DFT results

Calculations on the beryllium–nitrogen complex (Be_Ga–N_As) in cubic gallium(III) arsenide (charge -1, atom: Be with 1 N at 1.77 Å and 3 As at 2.43 to 2.44 Å, part of the defect) with PBEsol ΔSCF on r²SCAN geometries (remark: such values missed their lab check, which had only other elements; one k-point can split like atoms by about 0.3 eV; less sure, as charge may have moved towards the hole) yield a Be 1s XPS chemical shift vs. Be on the Ga site (q = -1) of 0.76 eV. Calculations on the arsenic–beryllium complex (As_C–Be_C) in cubic diamond (carbon) (charge -1, atom: Be with 3 C at 1.61 Å and 1 As at 1.81 Å, part of the defect) with PBEsol ΔSCF on r²SCAN geometries (remark: such values missed their lab check, which had only other elements; one k-point can split like atoms by about 0.3 eV) yield a Be 1s XPS chemical shift vs. Be on the C site (q = -2) of 1.65 eV. Calculations on the beryllium–gallium complex (Be_Si–Ga_Si) in 4H-carborundum (4H polytype, charge -1, on the Si site with 4 C at 1.89 to 1.90 Å, atom: Be with 4 C at 1.82 to 2.20 Å, part of the defect) with PBEsol ΔSCF on r²SCAN geometries (remark: such values missed their lab check, which had only other elements; the ground state's spin is unsure) yield a Be 1s XPS chemical shift vs. Be on the Si site (q = -2) of 0.74 eV. With PBEsol ΔSCF on r²SCAN geometries, we obtain for Sc on Ga's site next to interstitial Be in wurtzite GaN (P63mc) (charge +2, atom: Be with 3 N at 1.63 to 1.68 Å and 5 Ga at 2.24 to 2.57 Å, part of the defect) (remark: such values missed their lab check, which had only other elements) a Be 1s XPS chemical shift vs. Be on the Ga site (q = -1) of 2.41 eV.